| compound | symmetry | functional | result |
|---|---|---|---|
| PtS$_{2}$Te$_{3}$Y$_{6}$ | C2/m, #12 | r2SCAN+rVV10 | mean interband ε2 from 800 to 2500 nm 21 |
| Fe$_{5}$Ni$_{7}$ | C2/m, #12 | r²SCAN | electrons per atom (filled shells, Fe 3d) 6.7; band centre from the Fermi level (filled shells, Fe 3d) -3.14 eV; electrons per atom (filled shells, Ni 3d) 8.8; band centre from the Fermi level (filled shells, Ni 3d) -2.29 eV |
| langbeinite-type Ba$_{2}$O$_{12}$Si$_{3}$Zr$_{2}$ | - | r²SCAN | distance to the next valence band 0.00 eV |
| C$_{8}$H$_{9}$NO$_{3}$ | P2$_{1}$, #4 | r2SCAN with spin–orbit coupling | valence spin splitting 0.00 meV; conduction spin splitting 0.00 meV |